Compound  System  Method  Remark  O K-edge XANES centre-of-gravity shift relative to the defect-free host at the same atom, averaged over the 3 sites coordinated by 3 In [eV]  First-moment (centroid) shift ΔE of the O K-edge absorption versus the same atom in the defect-free host, mean for the 7 sites coordinated to 1 In and 2 Ga [eV]  Shift of the O K-edge absorption centroid relative to the same atom without the defect, mean over the 8 sites bonded to 1 In, 1 Ga and 1 Zn [eV]
InGaZnO4 with an amorphous structure  O atom (of those within 4 Å) whose 1s level changes most at an O vacancy (charge +2)  r²SCAN with half a core hole  such values missed their lab check; a learned potential made the glass; some sites include a lasting rearrangement of the glass  -0.05  -0.14  -0.01